HSE06 hybrid DFT run on Pb3SnO [Pm-3m], on the lattice of Ca3SnO finished: minimum optical phonon frequency ω_min at the Γ point (imaginary modes negative) = 43.80 cm-1
PET-OMAD-S+D3(BJ) (machine-learned potential) run on Zn2Al2Se3Te2 [P-3m1] finished: minimum optical phonon frequency ω_min at the Γ point (imaginary modes negative) = -63.95 cm-1